Calculated properties

| compound | symmetry | case | theory | lowest optical phonon at the zone centre (negative if imaginary) [cm⁻¹] |
|---|---|---|---|---|
| Ni2Cu2Al | I4/mmm | -1% isotropic strain within the (001) plane | DFT (PBEsol) | 163.2 |